Calculated properties

ordered Ge0.25Si0.75 in P2/m, monoclinic | HSE06 hybrid DFT | calculated minimum direct band gap: 1.180 eV